Simulation summary

Within r²SCAN+rVV10, a neutral Li interstitial in Li2PbF6 (space group R3) (36-atom cell) is found to have a total magnetic moment per cell of 1 μ_B and a largest local magnetic moment (spin contribution) of 0.216 μ_B.

A neutral silicon vacancy (V_Si) in LiTiIrSi (lithium titanium iridium silicide) (space group F-43m) (64-atom cell) was studied in PBEsol, where its total magnetic moment per cell equals 2 μ_B and its largest local magnetic moment (spin contribution) equals 0.131 μ_B.

Within LDA, a neutral H interstitial in CrAs2 (space group Pnn2) (36-atom cell) (remark: doubtful) is found to have a total magnetic moment per cell of 0.472 μ_B and a largest local magnetic moment (spin contribution) of 2.497 μ_B.

Ge substituting for V in MgCo2V2O8 (space group C2/m) (1 in 4) was studied in HLE16, where its total magnetic moment per cell equals 13 μ_B and its largest local magnetic moment (spin contribution) equals 2.692 μ_B.

Within PBEsol, germanium-site vanadium in chalcopyrite cadmium germanium phosphide (1 in 8) is found to have a total magnetic moment per cell of 1 μ_B and a largest local magnetic moment (spin contribution) of 0.849 μ_B.

A neutral oxygen vacancy (Vac_O) (4-fold site) in VKS2O8 (space group R-3) (36-atom cell) was studied in PBEsol, where its total magnetic moment per cell equals 6 μ_B and its largest local magnetic moment (spin contribution) equals 1.602 μ_B.

Sulfur-site phosphorus (P_S) (site 1 of 2) in Al2Cu2S3Te (space group C2) (1 in 12) was studied in r²SCAN+rVV10 (remark: doubtful), where its total magnetic moment per cell equals 0.323 μ_B and its largest local magnetic moment (spin contribution) equals 0.066 μ_B.

Within PBEsol, Se substituting for As in K4Na2AsBi (space group P-6m2) (1 in 4) (remark: doubtful) is found to have a total magnetic moment per cell of 0.246 μ_B and a largest local magnetic moment (spin contribution) of 0.005 μ_B.

Within PBEsol, boron-site aluminum (Al_B) in H4CuBO4Cl (space group P4/n) (1 in 4) is found to have a total magnetic moment per cell of 4 μ_B and a largest local magnetic moment (spin contribution) of 0.669 μ_B.

Within r²SCAN+D3(BJ), cadmium-site vanadium (next to 3 S and 1 Te) in Cd2MgSTe2 (space group P3m1) (1 in 8) is found to have a total magnetic moment per cell of 3 μ_B and a largest local magnetic moment (spin contribution) of 2.458 μ_B.

Within rMS-RPBEl, titanium-site strontium (Sr_Ti) in LiNbO3-type magnesium titanate (1 in 8) is found to have a total magnetic moment per cell of 1.999 μ_B and a largest local magnetic moment (spin contribution) of 0.486 μ_B.

Within HSEsol, a neutral sulfur vacancy (V_S) in Pu4SeS3 (space group Pm-3m) (32-atom cell) is found to have a total magnetic moment per cell of 91.49 μ_B and a largest local magnetic moment (spin contribution) of 5.144 μ_B.